DFT results

Within r2SCAN, SbBO4 in I41/amd (temperature: 300) is found to have a highest principal lattice thermal conductivity (LTC) at 300 K from an r2SCAN phonon BTE calculation of 28.43 W/m-K, an isotope-pure κ_ph at T = 300 K, averaged over directions (BTE, r2SCAN) of 24.49 W/m-K, a proportion of heat-carrying phonon scattering due to four-phonon interactions in an r2SCAN BTE calculation at 300 K of 2.5 %, a phonon MFP at 50% of cumulative κ_L at 300 K from the Boltzmann transport equation with r2SCAN of 75.8 nm, a κ_L along a at 300 K (BTE, r2SCAN) of 22.23 W/m-K and a κ_ph(300 K) parallel to b from the Peierls–Boltzmann equation at the r²SCAN level of 22.23 W/m-K.
Within r2SCAN, CaNiIn2 in Cmcm is found to have a ρ of 6.40 g cm⁻³, an energy relative to the most stable decomposition products of 2 meV per atom, a cohesive energy per atom of 3.33 eV atom⁻¹ and a D(E_F) of 0.46 per eV per atom.
GeOF2 in P3121 was studied in HSE06+D3 (remark: relaxed again to an a axis 6% shorter than its try's), where its highest zone-centre vibrational wavenumber from HSE06, excluding the LO shift equals 1041 cm-1, its fraction of the total IR intensity in the strongest line (HSE06) equals 41 %, its integrated molar absorption coefficient of the strongest IR line at the HSE06 level equals 527 km/mol per formula unit, its HSE06 total integrated infrared absorption intensity per unit volume equals 22.70 km/mol per Å³ and its frequency ω of the mode with the highest IR intensity at the HSE06 level equals 946 cm-1.
Within r2SCAN+rVV10, monoclinic LiVO3 in C2/c is found to have an atomic volume of 11.4 Å3/atom.
Within r2SCAN, Na2Ta3S6 in P-62m is found to have a computed bandgap energy of 0.00 eV.
The (301) surface of Li2Pd5In2 in P4/mmm was studied in r2SCAN, where its WF equals 4.35 eV.
Within r2SCAN+U, Cu5Co4AlO10 in R-3m is found to have a ρ of 6.23 g cm⁻³ and an energy relative to the most stable decomposition products of 0 meV per atom.
Within r2SCAN+U, Ca2FeOsO6 in Pna21 is found to have a ρ of 6.15 g cm⁻³ and an energy relative to the most stable decomposition products of 10 meV per atom.